With PBEsol on r2SCAN+rVV10 geometries, we obtain for Nd in place of Hf at the 180° domain wall on (010) in polar orthorhombic (Pca21) Hf0.5Zr0.5O2 (with the tetragonal pattern reversed and the polar layers in register, which is locally Pbca, cations ordered in planes that alternate along c, charge -1, defect at (0, 0, 0) of the non-polar parent's cell, one defect per 53 Å² of wall, wall moving with oxygen crossing the cation plane) (remark: not checked against measurements; uncorrected for its images' field, which can attract the wall) a migration barrier for the domain-wall step through the defect, easier direction of 0.755 eV, a domain-wall step barrier through the defect, harder direction of 0.826 eV, an overall DW propagation barrier across the defect site (easier direction) of 0.821 eV and a maximum cumulative energy rise as the domain wall passes the defect, harder direction of 0.881 eV.

With PBEsol on r2SCAN+rVV10 geometries, we obtain for Y_Al at the 180° (21-30) domain wall in wurtzite AlN (IDB* model, kink interval 2½ cells, step mechanism: kink motion, charge: 0, wall area per defect: 82 Å²) (remark: not checked against measurements) a migration barrier for the domain-wall step through the defect, easier direction of 0.722 eV, a domain-wall step barrier through the defect, harder direction of 0.752 eV, an overall DW propagation barrier across the defect site (easier direction) of 1.086 eV, a maximum cumulative energy rise as the domain wall passes the defect, harder direction of 1.118 eV and a clean-wall barrier for an equal wall area of 0.940 eV.